| compound | case | theory | remark | result |
|---|---|---|---|---|
| sulfur substituting for cobalt at the coincidence interface of B20-structure CoSi(001) with body-centered cubic tantalum (110) | 1.15 nm² of interface per solute atom, supercell with 6:15 surface cells, rotation angle 1°, in-plane strains in Ta of 2.7% and -3.2% | GGA-PBEsol | the same calculation in r2SCAN missed its lab check; an idealized interface, with no sites tried inside the Ta; a lower, rearranged form isn't counted; the interface was relaxed in a higher electronic state; a lower, rearranged form on a fracture surface isn't counted; the conductor would break within itself first | Rice-Wang change in the work of separation per solute atom (negative if embrittling) (solute on the Ta fracture surface) -3.07 eV |
| Y at the coincidence-site-lattice interface Cu(111)/bcc Ta(110) | 0.78 nm² of interface per solute atom, supercell with 14:10 surface cells, rotation angle 10.2°, in-plane strains in Ta of 3.1% and -2.7% | GGA-PBEsol | the same calculation in r2SCAN missed its lab check; an idealized interface, with no sites tried inside the Ta; the conductor would break within itself first | Rice-Wang change in the work of separation per solute atom (negative if embrittling) (solute on the Cu fracture surface) -1.11 eV |
| nickel at the Σ3 (112)[1-10] symmetric tilt grain boundary in fcc aluminum | Γ = 1/0.78 atoms/nm² | RPBE | only its sign in r2SCAN was checked against measurements; may depend on the cell's size | Rice-Wang change in the work of separation per solute atom (negative if embrittling) (solute at its most stable site on either fracture surface) 0.50 eV |
| Mo at the Cu(111)/TiN(111) coincidence interface with N-terminated TiN | 0.66 nm² of interface per solute atom, surface cell ratio 4:3, relative rotation 30°, residual TiN strain -2.4% / -2.4% | RPBE | the same calculation in r2SCAN missed its lab check; an idealized interface, with no sites tried inside the TiN; the two sides sheared, so it depends on the coverage | Rice-Wang change in the work of separation per solute atom (negative if embrittling) (solute on the TiN fracture surface) -0.40 eV |